Computed values

Q: What does r2SCAN give for Ag4Zn2Si2S7O (space group P1, #1)?
A: The density is 4.434 g/cm3, the average nearest-neighbor distance is 2.155 Å, the a is 6.361 Å, the unit-cell edge length b is 6.401 Å, the c is 7.902 Å and the avg. NN distance (O) is 1.615 Å.

Q: What does PBEsol give for ordered ZnSe0.25S0.75 (space group P-43m, #215)?
A: The density is 4.532 g/cm3, the average nearest-neighbor distance is 2.341 Å, the a is 5.429 Å, the Se–neighbour distance averaged over the 4 closest atoms is 2.413 Å and the S–neighbour distance averaged over the 4 closest atoms is 2.331 Å.

Q: What does PBE give for MnCoAlIn (space group Imma)?
A: The density is 7.360 g/cm3, the average nearest-neighbor distance is 2.667 Å, the a is 5.873 Å, the unit-cell edge length b is 6.700 Å, the c is 5.864 Å and the Al–neighbour distance averaged over the 8 closest atoms is 2.667 Å.

Task: estimate the PBEsol result for TiIn3 (space group Imm2, #44).
Answer: density 7.736 g/cm3, average nearest-neighbor distance 2.968 Å, a 3.182 Å, unit-cell edge length b 10.02 Å, c 5.283 Å and Ti–neighbour distance averaged over the 12 closest atoms 3.084 Å

Task: estimate the PBEsol result for alpha-PbO2-type germania.
Answer: density 6.271 g/cm3, average nearest-neighbor distance 1.875 Å, a 4.326 Å, unit-cell edge length b 5.346 Å, c 4.792 Å and Ge–neighbour distance averaged over the 6 closest atoms 1.902 Å
As measured, GeO2 (tetragonal, P42/mnm) has a density of 6.239 g/cm³ (298 K).

Q: What does PBEsol give for gallium orthophosphate (space group I-4, #82)?
A: The density is 3.035 g/cm3, the average nearest-neighbor distance is 1.590 Å and the Ga–neighbour distance averaged over the 4 closest atoms is 1.827 Å.
When GaPO4 (α-quartz homeotype, P3121) is measured, the density is 3.57 g/cm³ (single crystal, 298 K).

Q: What does PBE give for SnC3Si20 (space group P3m1)?
A: The density is 2.712 g/cm3, the average nearest-neighbor distance is 2.178 Å, the a is 7.464 Å, the c is 9.094 Å, the Sn–neighbour distance averaged over the 4 closest atoms is 2.564 Å and the C–neighbour distance averaged over the 4 closest atoms is 2.074 Å.

Q: What does PBE give for SnSi2O6 (space group C2, #5)?
A: The density is 3.357 g/cm3, the average nearest-neighbor distance is 1.669 Å, the a is 9.363 Å, the unit-cell edge length b is 4.964 Å, the c is 5.766 Å and the β (conventional cell) is 90.74 degrees.

Q: What does PBEsol give for MgHgSi2S5O (space group P1)?
A: The density is 4.378 g/cm3, the average nearest-neighbor distance is 2.161 Å, the a is 5.804 Å, the unit-cell edge length b is 5.828 Å, the c is 6.409 Å and the O–neighbour distance averaged over the 2 closest atoms is 1.791 Å.

Q: What does PBEsol give for Mg2AgLa (space group Fm-3m, #225)?
A: The density is 5.342 g/cm3, the average nearest-neighbor distance is 3.101 Å, the a is 7.162 Å, the Mg–neighbour distance averaged over the 8 closest atoms is 3.101 Å and the Ag–neighbour distance averaged over the 8 closest atoms is 3.101 Å.

Q: What does PBE give for Lu3ScAu4Sn4 (space group P-43m)?
A: The density is 10.47 g/cm3, the average nearest-neighbor distance is 2.854 Å, the a is 6.624 Å, the Sc–neighbour distance averaged over the 4 closest atoms is 2.824 Å and the Lu–neighbour distance averaged over the 4 closest atoms is 2.883 Å.

Task: estimate the r2SCAN+D3(BJ) result for HfSnTe3S (space group Pm, #6).
Answer: density 6.439 g/cm3, average nearest-neighbor distance 2.721 Å, a 6.620 Å, unit-cell edge length b 3.852 Å, c 7.202 Å and β (conventional cell) 91.04 degrees